Task: estimate the r²SCAN result for N_i at the 30° Si-core Shockley partial in the basal plane of hexagonal silicon carbide (SiC) in P63mc (4H polytype, Burgers vector 1/3⟨1-100⟩, line along ⟨11-20⟩, glide plane (0001), core structure: glide set, with its core atoms paired along the line, one defect per 12.3 Å of line).
Answer: d_min(N–X) in bulk, X = any neighboring atom, charge state 0 1.38 angstrom, Löwdin atomic charge on N in the bulk (q = 0) -0.73 e, Hirshfeld moment on the N atom in the bulk crystal (q = 0) 0.10 μB and relaxation volume Ω_rel in the bulk for charge state 0 11.5 Å3